Calculated properties

formula, space group, theory, remark, heat of formation [eV per atom]
tetragonal CaAuZn3, I4mm, optB86b-vdW, doubtful: it includes the strain energy of another functional's geometry, -0.4
Ba2SrMgAg2, I4/mmm, DFT-r2SCAN, -, -0.2
rhombohedral CdPb2Zn2Se5, R3m, SevenNet-l3i5 (machine-learned potential), -, -0.5
cubic KBaHgSb, F-43m, DFT (LDA), -, -0.7
rhombohedral Yb2BiTe, R-3m, DFT-PBEsol, doubtful, -1.1
orthorhombic Al2STe2, Imm2, WC, -, -0.6
orthorhombic Pt4AgTiCu4, Pmmm, BLYP, doubtful: it includes the strain energy of another functional's geometry, -0.3
ScGaAl2N4, Pmm2, GAM, -, -0.6
trigonal CsAgSiF6, P312, DFT-PBEsol, -, -2.7
Mg2AlGaAs2O2, Pc, MACE-MPA-0 (machine-learned potential), -, -1.4
triclinic ZnPSe2S, P-1, HSE06+D3(BJ), -, -0.5
tetragonal MgMoCu2, P4/mmm, RPA@r2SCAN, doubtful: it includes the strain energy of another functional's geometry, 0.2